Crystal  Symmetry  System  Method  Work function [eV]
Ca5Au2  C2/c  (001) surface, 3.8 Å film  r²SCAN+D3(BJ)-ATM  2.67